First-principles data

1. SrCaO2 (space group P-6m2), -1% uniaxial strain along [1-100]: DFT (PBE) (remark: doubtful) electron effective mass m* 0.75 m0
2. 1T-tantalum(IV) selenide, under biaxial strain of -2.25% in the (0001) plane: PBE+D3(BJ) unit cell dimension a 3.361 Å, c lattice constant 6.218 Å, ρ 9.252 g/cm³, mean nearest-neighbour distance 2.583 Å, d$_{min}$(Se–first shell) 2.583 Å, largest Se–ligand distance in the first coordination shell 2.583 Å; vs experimental value: unstrained TaSe2 (1T, P-3m1): a = 3.477, c = 6.263 Å, density 8.569 g/cm³
3. Co4TiZrSi4 (space group C2/m): DFT (PBEsol) average distance from the Ti site to its 16 nearest neighbors 2.913 Å
4. Hf2ZrTiO8 (space group P-42m), +2.4% biaxial strain in the (001) plane: PW91 (remark: doubtful) electron effective mass m* 2.65 m0
5. Ge$_2$SbGaS$_5$ (space group P3m1, #156): DFT-LDA atomic volume 19.4 Å3/atom
6. cubic zirconium(III) nitride, under biaxial strain of -0.75% in the (001) plane: AM05 (remark: without LO-TO splitting) highest Γ-point phonon frequency 522 1/cm
7. Sn$_3$C (space group P3m1, #156): DFT (PBE) ΔE$_f$ 0.54 eV atom⁻¹
8. MnFeNi (space group Cm, #8): SCAN magnetization M 0.00 μ_B/atom